{"compound": "chlorine substituting for oxygen in amorphous InGaZnO₄ generated with a cooling rate of 270 K/ps", "system": "O site originally coordinated by two Zn at 1.87 and 1.98 Å and two In at 2.08 and 2.22 Å", "method": "HISS", "remark": "a learned potential made the glass; not checked against measurements; one site in one model; includes a lasting rearrangement of the glass", "trap depth Ec − Et (+/−) [eV]": -0.15}
{"compound": "O_i defect in amorphous In-Ga oxide, cation ratio In:Ga = 3:1", "system": "at a site where it rests at charge 0 as a peroxide ion, with O bonded to In at 2.16 Å, In at 2.25 Å, In at 2.45 Å, and O bonded to Ga at 2.01 Å, In at 2.10 Å", "method": "r2SCAN", "remark": "a learned potential made the glass; not checked against measurements, and a related check on crystals missed; a single hole may be bound too weakly; one site in one model; a lower form of another sort isn't counted", "trap depth Ec − Et (0/−) [eV]": -0.09, "trap depth Ec − Et (−/2−) [eV]": 0.86, "trap level Et − Ev (0/−) [eV]": 1.36, "trap level Et − Ev (−/2−) [eV]": 0.41}